| Compound | Space group | Case | Method | Remark | Highest Γ-point phonon frequency [cm-1] |
|---|---|---|---|---|---|
| Ir-Cu-Al compound IrCuAl | Imma | - | MACE-MPA-0 (machine-learned potential) | without LO-TO splitting | 410 |
| B2PAs | R3m | ε_biax = +2.4% in the (10-10) plane, all other strains zero | PBEsol | without LO-TO splitting | 731 |
| Pt-Cu-Al compound Pt5CuAl4 | P4/mmm | - | PET-OMat-S (machine-learned potential) | without LO-TO splitting | 352 |
| lithium tin fluoride Li2SnF6 | P321 | - | PBEsol | without LO-TO splitting | 572 |
| La4PS7 | P-4m2 | - | SevenNet-0 (machine-learned potential) | without LO-TO splitting | 242 |
| yttrium scandium thallium selenide YScTl2Se4 | P2/m | - | PET-OMat-S (machine-learned potential) | without LO-TO splitting | 221 |
| CrMo2Si2C5 | P3m1 | - | SevenNet-l3i5 (machine-learned potential) | doubtful: it relaxed to a cell whose proportions differ from the given one's by over 8%; without LO-TO splitting | 913 |
| Li-Mg-La compound LiMg2La | Fm-3m | - | PBEsol | without LO-TO splitting | 255 |